First-principles data

amorphous HfO2 with 6.7 OH per nm², reaction Zr(NMe2)4 → ZrC8H24N4(H)* (in which the surface's O-H bond parts, with what it took from the surface in brackets; Zr(NMe2)4 = tetrakis(dimethylamido)zirconium), 1.19 nm² cell by rev-vdW-DF2//r2SCAN+rVV10 (remark: r2SCAN+rVV10 missed its lab check on barriers; from a constrained structure, not a true saddle; one patch of a glass that a learned potential made) => transition-state energy (relative to the separated reactants) -1.87 eV